Calculated properties

TiPtHg [#129], in the unit cell of TiPtAu by r²SCAN (remark: without LO-TO splitting) => highest-frequency Γ mode without LO–TO splitting 298 cm⁻¹
In3Sn2 [#164] by HSE03 (remark: without LO-TO splitting) => highest-frequency Γ mode without LO–TO splitting 120 cm⁻¹
Ge4CuSSe4 [#160] by MACE-MPA-0 (machine-learned potential) (remark: without LO-TO splitting) => highest-frequency Γ mode without LO–TO splitting 251 cm⁻¹
B2PAs [#115], -1.5% (100) biaxial strain by PET-OMat-S (machine-learned potential) (remark: without LO-TO splitting) => highest-frequency Γ mode without LO–TO splitting 765 cm⁻¹
Ru3Pt2Ni [#123] by LDA (remark: without LO-TO splitting) => highest-frequency Γ mode without LO–TO splitting 260 cm⁻¹
Ta4Nb3 [#166] by PET-OMAD-S (machine-learned potential) (remark: without LO-TO splitting) => highest-frequency Γ mode without LO–TO splitting 183 cm⁻¹
diindium pentatelluride (In2Te5) [#87], -1.5% (001) biaxial strain by HSE12s (remark: without LO-TO splitting) => highest-frequency Γ mode without LO–TO splitting 197 cm⁻¹
InGaBSb3 [Imm2] by PBEsol (remark: without LO-TO splitting) => highest-frequency Γ mode without LO–TO splitting 478 cm⁻¹
MgCd4S2Se3 [#160], -4.5% uniaxial deformation along [0001], cell otherwise fixed by r²SCAN (remark: without LO-TO splitting) => highest-frequency Γ mode without LO–TO splitting 332 cm⁻¹
Sn3S5Se [#156], in the unit cell of V3S5Se by r2SCAN+D3(BJ) (remark: without LO-TO splitting) => highest-frequency Γ mode without LO–TO splitting 400 cm⁻¹
Cu2ZnSiO4 [#12] by PBEsol (remark: without LO-TO splitting) => highest-frequency Γ mode without LO–TO splitting 763 cm⁻¹
CaCuNiGa2 [I-4m2] by HSE06 (remark: without LO-TO splitting) => highest-frequency Γ mode without LO–TO splitting 236 cm⁻¹
La3FeSb [#99] by r²SCAN (remark: without LO-TO splitting) => highest-frequency Γ mode without LO–TO splitting 158 cm⁻¹
Ruddlesden-Popper Sr3Fe2O6, under +3% shear between [001] and [110] by r²SCAN (remark: not the ground state; without LO-TO splitting) => highest-frequency Γ mode without LO–TO splitting 618 cm⁻¹
Ti2Li [#139] by HISS (remark: without LO-TO splitting) => highest-frequency Γ mode without LO–TO splitting 325 cm⁻¹
MgCd2Zn3Se6 [Pmm2] by PET-OMAD-S+D3(BJ) (machine-learned potential) (remark: without LO-TO splitting) => highest-frequency Γ mode without LO–TO splitting 335 cm⁻¹
Mg2ScSn [#123], under an applied pressure of 2 GPa by PBEsol (remark: without LO-TO splitting) => highest-frequency Γ mode without LO–TO splitting 284 cm⁻¹
HfRuTi2N2 [Pm] by PET-MAD-S 1.6 (machine-learned potential) (remark: without LO-TO splitting) => highest-frequency Γ mode without LO–TO splitting 592 cm⁻¹
magnesium zirconium trioxide (MgZrO3) [#148] by r²SCAN (remark: without LO-TO splitting) => highest-frequency Γ mode without LO–TO splitting 662 cm⁻¹
Ag2CdGeTe4 [#121] by PBEsol (remark: without LO-TO splitting) => highest-frequency Γ mode without LO–TO splitting 217 cm⁻¹
NaBeSb [#129] by PBEsol (remark: without LO-TO splitting) => highest-frequency Γ mode without LO–TO splitting 469 cm⁻¹
LaPdPb2Si [#107] by r²SCAN (remark: without LO-TO splitting) => highest-frequency Γ mode without LO–TO splitting 355 cm⁻¹
AgCuBr6 [#149] by SevenNet-l3i5 (machine-learned potential) (remark: doubtful: it relaxed to a cell whose proportions differ from the given one's by over 8%; without LO-TO splitting) => highest-frequency Γ mode without LO–TO splitting 175 cm⁻¹
B5P3Sb2 [#160], +2% (0001) biaxial strain by SevenNet-0+D3(BJ) (machine-learned potential) (remark: without LO-TO splitting) => highest-frequency Γ mode without LO–TO splitting 717 cm⁻¹